Simulation summary

r2SCAN + T-matrix and Boltzmann transport run on 4H-SiC (P63mc), Ta on C's site, 4H polytype, quasi-cubic (k) C site, charge +1, Ta relaxed off the site, no free-carrier scattering, 1e20 defects/cm³, averaged over directions (remark: this method missed its lab check on dopants that give free carriers; the defect's scattering is probably a little low) finished: relative lowering of the 300 K lattice thermal conductivity = 76 %, additional thermal resistivity at 300 K = 7.6 m K/kW